First-principles data

surface reaction Ta(NH)Cl2(a) → Ta(NH)Cl(a) + Cl(a) on the N termination of ε-TaN(10-11) | r2SCAN+rVV10//rev-vdW-DF2 (remark: the same calculation in rev-vdW-DF2 missed its lab check; the barrier may be far too high, as the path may not begin at the reactant's lowest pose) | Ea from the adsorbed reactant: 0.67 eV
rutile GeO2 (P42/mnm), C on Ge's site | r²SCAN (remark: this charge state isn't settled) | carbon Bader net charge at a total defect charge of +4: 2.29 e | carbon Bader net charge at a total defect charge of +3: 2.14 e | carbon Bader net charge at a total defect charge of 0: 2.37 e
Si(100)-(2×1), with one H on each dimer atom, etch step (*Si)2(*SiH)SiBr + HF(g) → (*Si)2SiBrF + *SiH2 (HF breaking the Si-Si dimer bond), 1.18 nm² cell | RPBE//r2SCAN+rVV10 (remark: not checked against measurements) | ΔE_ads prior to reaction (< 0 when bound): -0.01 eV | ΔE_rxn from isolated reactants to product: -0.54 eV
extra Mo atom in OSG (SiCOH) in which one quarter of the bridges are CH2, charge state q = 0, arithmetic mean over cells | HSE06 on r2SCAN geometries (remark: not checked against measurements; the glass is a bond-switching model; an electronic state is unsure; a lower path may be missing) | energy barrier to migrate 10 Å from the most stable site: 3.16 eV
encounter complex for gas-phase conversion of SiHCl3 and AlCl3 into SiCl4 and AlHCl2 by ligand exchange, singlet state | ωB97X-D3(BJ) | relative entropy at 298 K and 1 bar (vs. separated reactants): -148.1 J/(mol K) | Cl···Al separation in the additional bonding contact between the reactants: 2.45 angstrom | Mayer bond order of the additional Cl–Al bond between the two reactants: 0.43 | Hirshfeld partial charge summed over the first reactant's atoms: 0.24 e
Si2W (I4/mmm, tetragonal), cleavage along the (100) plane, C11b-type structure | r²SCAN (remark: this method missed its lab check; leaves out plastic flow and lattice trapping) | minimum Griffith mode-I fracture toughness over crack-front directions: 1.57 MPa m^0.5 | Griffith K_Ic for the toughest crack-front direction: 1.60 MPa m^0.5
Sr-substituted m-phase ZrO2 (P21/c) with a Sr cation fraction of 6.25% and a compensating O-vacancy fraction of 3.12%, in-plane lattice fixed to the polar phase's (001) plane at -2% biaxial strain, most stable orientation of this phase, one Zr30Sr2O62 special quasirandom structure | r2SCAN+rVV10 (remark: not checked against measurements) | min(apc, bpc, cpc): 4.965 angstrom | median of the three pseudocubic lattice parameters: 5.188 angstrom | length of the longest pseudocubic cell edge: 5.412 angstrom
an isolated pair of neutral Na and As atoms, lowest electronic state found, relative to the separate atoms | scalar-relativistic ωB97M-V (remark: not checked against measurements) | interatomic potential at 0.2 Å: 6959.5 eV | interatomic potential at 0.25 Å: 4421.0 eV | interatomic potential at 0.3 Å: 2898.1 eV | interatomic potential at 0.35 Å: 1966.0 eV | interatomic potential at 0.4 Å: 1375.0 eV | interatomic potential at 0.45 Å: 990.4 eV
W (Im-3m), Co on W's site at the coherent twin boundary on (112) | r²SCAN (remark: not checked against measurements) | segregation energy at the site closest to the fault plane (negative = bound): 0.169 eV | minimum segregation energy among sites near the fault, negative if attractive: -0.461 eV
Co(0001) (clean surface), reaction MoO2Cl2 → MoO2Cl* + Cl* at a full inhibitor layer of 3-hexyne (bound by hexyne → C6H9* + ½ H2; 3.4 per nm²), less one molecule per cell,, surface cell area 1.47 nm², p = 10 Pa | transition-state theory on optB88-vdW//r2SCAN+rVV10 (remark: not checked against measurements; from a constrained structure, not a true saddle; the product can fall back, so it assumes a further step that takes 1 s; the reference layer relaxed to a lower form; with estimated vibrations) | log10 of net reaction events per site per second at 250 °C, disregarding competing reactions: 0.5 | log10 of net reaction events per site per second at 400 °C, disregarding competing reactions: 0.4 | log10 of net reaction events per site per second at 550 °C, disregarding competing reactions: 0.2
InGaZnO4 in the amorphous phase, In atom (bonded to 5 O; 3.89 Å from the defect) at an O vacancy holding one H (charge +1; as H on metal; the missing O was bonded to 1 Ga and 3 Zn; nearest metals Zn at 1.8 Å, Zn at 1.9 Å, Zn at 2.6 Å, Ga at 3.0 Å and In at 3.4 Å) | r²SCAN (remark: such values missed their lab check, which had only other elements; a learned potential made the glass) | C_Q(¹¹⁵In): 259 MHz | electric-field-gradient (EFG) asymmetry η: 0.28
Mo(110)-(2×1) with 0.5 ML of O in threefold hollow sites, C atom (in CO; bonded to O, and to 2 Mo of the surface) of reacted tricarbonyl(1,3-cyclohexadiene)ruthenium (split into C8H8O2Ru (on Mo and O) and CO (on Mo)), surface coverage 0.89 nm⁻² | PBEsol ΔSCF on r2SCAN+rVV10 geometries (remark: its lab check passed, but had no case like this; other products may be lower) | C 1s BE (vs. EF, one-point calibration to experiment): 285.40 eV